Simulation summary

We ran r2SCAN+D3(BJ) on InZn3GaSe6 (R3m) and found that its crystallographic density Dx is 5.470 g/cm^3, its mean distance to the closest neighbouring atom is 2.454 Å, its unit cell dimension a is 3.972 Å, its unit-cell edge length c is 56.95 Å and its In-site bond length averaged over the 6 nearest neighbours is 2.734 Å.
When In2SiGeO7 (P21) is calculated with DFT (PBEsol), the electron effective mass is 0.29 m_e.